Calculated properties

## WCl5 adsorbed on chlorinated monoclinic HfO2(-111), with 2.3 terminal Cl and 6.9 bridging Cl per nm², coverage 0.76 per nm², intact
r²SCAN+rVV10 results
shortest bond from adsorbate W to surface Cl: 2.71 Å
largest change in W-Cl bond length on adsorption: 0.077 Å